DFT results

Formula, Case, Functional, Result
"Cu2O(100) (5.6 bridging OH/nm², a model of copper's native oxide) after O-H* + MoO2Br2 → O-MoO2Br* + HBr, with its product in place", "H2 adsorbed, 1.43 nm² cell", r2SCAN+rVV10, nearest-neighbour distance from the molecule's H to surface Cu 3.04 Å; sum of the Bader net atomic charges over the adsorbed molecule -0.01 e
"Cu (111), bare", "tricarbonyl(trimethylenemethane)ruthenium adsorbed on a full inhibitor layer of butyl(dimethylamino)dimethylsilane (bound by SiMe2(nBu)(NMe2) → SiC8H20N* + ½ H2; 1.3 per nm²), 1.48 nm² cell", r2SCAN+rVV10, nearest-neighbour distance from the molecule's H to surface Cu 2.85 Å; h(Ru) of the precursor above the uppermost heavy atom of the unperturbed layer 0.9 Å; sum of the Bader net atomic charges over the adsorbed molecule -0.05 e